{"compound": "Li2NaHg intermetallic", "space_group": "Fm-3m", "method": "revTPSS", "D(E) averaged from about 0.4 eV below to about 0.4 eV above EF [states/eV per atom]": 0.446}
{"compound": "BeTiB (beryllium titanium boride)", "space_group": "P-6m2", "system": "(11-20)-oriented surface, d_slab = 6.6 Å", "method": "GGA-PBEsol", "D(E) averaged from about 0.2 eV below to about 0.2 eV above EF [states/eV per atom]": 0.770}